Calculated properties

At the optB88-vdW//rev-vdW-DF2 level, *Si3H8 + *Br → *SiH3SiH2SiH2 + *HBr on tetragonal MoSi2(112), Si-terminated, with 6.5 Br/nm² preadsorbed (slab cell with a surface area of 1.24 nm²) (remark: not checked against measurements; the surface itself rearranges; the layer rearranges into a higher form than its reference, and a lower one may exist; the layer has a lower arrangement that the search missed) shows a reaction energy (each species adsorbed separately) of 1.05 eV. According to r2SCAN+rVV10, Br2 on clean monoclinic ZrO2(-111) (molecular adsorbate, areal density 0.75 nm⁻²) (remark: at best metastable, as a reacted form is lower in r2SCAN+rVV10) has a shortest bond from adsorbate Br to surface Zr of 2.77 Å and a largest change in Br-Br bond length on adsorption of 0.085 Å. According to DFT (r2SCAN), an O atom (bonded to 2 In and 2 Zn; 2.39 Å from the defect) at interstitial H (charge -1; as H on metal; nearest metals In at 1.8 Å, Zn at 2.4 Å, Zn at 2.5 Å, In at 2.8 Å and Zn at 3.0 Å) in amorphous In-Ga-Zn oxide (In:Ga:Zn = 2:1:3) (remark: such values missed their lab check; a learned potential made the glass; usually not the lowest form at this charge) has a quadrupole coupling C_Q of ¹⁷O of 2.04 MHz and a field-gradient asymmetry η of 0.28. At the PBEsol + harmonic transition-state theory on rescaled r2SCAN geometries and vibrations level, nitrogen diffusing interstitially in Mo3Si (Pm-3n, cubic) (remark: not checked against measurements) shows a log10 of the diffusivity in m²/s (100 °C) of -15.4, a log10 of the diffusivity in m²/s (400 °C) of -11.6, a log10 of the diffusivity in m²/s (800 °C) of -9.8, an activation energy of diffusion (Arrhenius slope at 400 °C) of 0.64 eV and a log10 of the diffusion prefactor D0 in m²/s (400 °C) of -6.8. At the PBEsol with a finer k-mesh on r2SCAN+rVV10 geometries level, a shorted MFM capacitor with a Pca21 ZrO2(001) ferroelectric layer and SrVO3(001) electrodes (SrO termination) (film 8 cation planes thick, SrVO3 (cubic perovskite) strained to fit the film, abrupt monodomain interfaces, cubic-fluorite reference for polarization) (remark: the same calculation in HSE06 missed its lab check; the electrode is strained by up to 6.3%; sensitive to spin) shows an electron barrier (interface that the polarization points away from) of 1.22 eV, an electron barrier (interface that the polarization points toward) of 1.81 eV and a hole barrier (interface that the polarization points toward) of 2.03 eV. According to HSE06 on r2SCAN geometries, a Ga atom (bonded to 5 O; 3.75 Å from the defect) at interstitial H (charge -1; as H on metal; nearest metals In at 1.8 Å, In at 2.0 Å, Zn at 2.4 Å, Zn at 2.7 Å and In at 3.2 Å) in amorphous In-Ga-Zn oxide (In:Ga:Zn = 2:1:2) (remark: such values missed their lab check; a learned potential made the glass; usually not the lowest form at this charge) has a quadrupole coupling C_Q of ⁷¹Ga of 17.1 MHz. According to optB86b-vdW on r2SCAN geometries, Os in solid solution in NbC (Fm-3m, cubic) (chemical potentials bounded by the elemental phases or spontaneous vacancy formation, competing compounds not considered) (remark: not checked against measurements; this route is in doubt) has an equilibrium activation energy of diffusion as an interstitial, from its most stable site (Nb-rich) of 7.52 eV and an equilibrium activation energy of diffusion as an interstitial, from its most stable site (C-rich) of 7.65 eV. At the LAK on r2SCAN geometries level, an In atom (bonded to 6 O; 3.80 Å from the defect) at an O vacancy with one H 2.9 Å away (charge -1; as H on metal; the missing O was bonded to 3 In and 1 Zn; the metals nearest to the vacant site are In at 1.9 Å, In at 2.1 Å, Zn at 2.2 Å, In at 2.2 Å and In at 3.6 Å) in amorphous phase of In-Ga-Zn-O with 4:1:1 cation stoichiometry (remark: such values missed their lab check, which had only other elements; a learned potential made the glass; it may ionize in a larger cell; metals trap two of the electrons, and in HSE06 such forms are almost never as stable as charge +1) shows a quadrupole coupling C_Q of ¹¹⁵In of 358 MHz. According to optB86b-vdW on r2SCAN geometries, a lanthanum-on-zirconium substitution (La_Zr) in ZrSi2 (Cmcm, orthorhombic) (chemical potentials bounded by the elemental phases or spontaneous vacancy formation, competing compounds not considered) (remark: not checked against measurements) has a solution energy (Zr-rich, La from bulk La) of 1.69 eV and a solution energy (Si-rich, La from bulk La) of -0.32 eV. According to DFT-PBEsol, iron-doped wurtzite GaN (16.7% of cation sites) (0 GPa, Ga40Fe8N48 quasirandom supercell, single configuration) (remark: the same calculation in HSE06 missed its lab check; an electronic state is unsure) has a computed band gap (counting any defect levels) of 0.00 eV. At the DFT-PBEsol level, the band of the C-O stretch of CO bonded to Ni (one mode per cell) at the reacting site after the step Ni(CO)4 → Ni(CO)3* + CO* on bare Rh(111) (1.0 nm² cell) (remark: such values missed their lab check in r2SCAN+rVV10; the product may have lower forms) shows a harmonic wavenumber of 2106 cm-1. According to ωB97M-V//r2SCAN+rVV10, a neutral Sn atom on C's site in clean diamond(001)-2×1 slab (in-plane supercell area 1.01 nm²) (remark: r2SCAN+rVV10 missed its lab check; a structure isn't fully relaxed; includes a rearrangement of the surface; its electronic state is in doubt) has a segregation energy from the ninth atomic layer to the top atomic layer (negative if favourable) of -12.01 eV.